* clean Ir(111), surface Ir atom (bonded to 9 Ir, and to N of the adsorbate; 0.1 Å above the adsorbate-free surface's top heavy atom; one of 2 alike) beside intact adsorbed benzotriazole, adsorbed at an areal density of 0.98/nm²: r²SCAN on r²SCAN+rVV10 geometries initial-state Bader charge of Ir (no core hole) 0.11 e, Bader atomic charge q(Ir) in the core-hole final state, hole charge counted -0.05 e